formula, system, theory, remark, result
α-GaN, "nitrogen vacancy paired with zinc replacing gallium (V_{N}–Zn_{Ga}), charge +1, spin 1/2, about Cs symmetry, nucleus: Ga with 3 N at 1.90 Å, with the most spin, mean of 2 alike", DD-PBE0 on HSE06 geometries, this charge is never the stable one, ⁶⁹Ga quadrupole coupling constant 76.5 MHz; local spin population from Voronoi analysis 0.185 electrons
monoclinic Ga2O3, "rhodium replacing gallium (Rh_{Ga}), charge +2, spin 1, on the Ga site with 6 O at a mean 2.00 Å, about Cs symmetry, nucleus: Ga with 4 O at 1.81 to 1.91 Å, 3.41 Å from the atom with the most spin, mean of 2 alike", DFT-HSE06, -, ⁶⁹Ga quadrupole coupling constant 28.4 MHz; η 0.10; local spin population from Voronoi analysis -0.001 electrons; local s-channel spin population (PAW-sphere projection) -0.002 electrons; p-projected spin magnetization within the atom's PAW sphere -0.002 electrons; d-orbital spin population in the atom's PAW sphere 0.003 electrons